freestanding (011)-oriented HfO₂ thin film 8 cation layers thick, cut from the ferroelectric orthorhombic Pca2_1 phase, bulk P ∥ c, 1×2 cell, 3 × [OH⁻(ads) on the +P face, H⁺(ads) on the −P face] per 74 Å² cell
functional: r²SCAN+rVV10
remark: not checked against measurements; includes the effect of the field from its faces' net charge; it may have no barrier to the lower form; only metastable
slab energy in excess of the bulk crystal and free H₂O at 0 K, divided by the total area of both surfaces: 1.378 J/m²
relative energy (references: bulk monoclinic P21/c and free H₂O, 0 K): 444.1 meV per cation
energy relative to the most stable structure found for this film: 31 meV per cation

slab model of the tetragonal ZrO₂ (001) surface (P42/nmc, free-standing, 6 cation layers), H₂O adsorbed on both surfaces at 2 per 26 Å² each, indexed to lattice parameters 3.6, 3.6 and 5.2 Å
functional: HSE06 on r²SCAN+rVV10 geometries
remark: not checked against measurements; the film left that phase as it relaxed, and what it became depends on the search
slab energy in excess of the bulk crystal and free H₂O at 0 K, divided by the total area of both surfaces: -0.256 J/m²
relative energy (references: bulk monoclinic P21/c and free H₂O, 0 K): 26.6 meV per cation

freestanding (101)-oriented Hf₀.₅Zr₀.₅O₂ thin film 8 cation layers thick, cut from the ferroelectric orthorhombic Pca2_1 phase, 3 OH⁻ attached to the positive polar surface and 3 H⁺ to the negative one per 74 Å², 1×2 in-plane supercell, polar c axis, Hf planes alternating with Zr planes
functional: LDA on r²SCAN+rVV10 geometries
remark: not checked against measurements; includes the effect of the field from its faces' net charge
slab energy in excess of the bulk crystal and free H₂O at 0 K, divided by the total area of both surfaces: 1.193 J/m²
relative energy (references: bulk monoclinic P21/c and free H₂O, 0 K): 385.9 meV per cation
H₂O adsorption energy per pair of charges placed on the faces, relative to the clean slab (negative if exothermic): -2.642 eV